Within RPBE ΔSCF on r2SCAN+rVV10 geometries, a C atom (bonded to H and 2 C, and to Ir of the surface; C-C 1.44 to 1.48 Å, C-surface Ir 2.16 Å) of intact adsorbed Ir(acac)3 on clean Ir(111) surface (surface concentration Γ = 0.63 nm⁻²) (remark: not checked against measurements) is found to have a core-level C 1s binding-energy shift (relative to C bonded to H and 2 C in gaseous Ir(acac)3, after adding the adsorbate-free surface's work function) of 0.48 eV.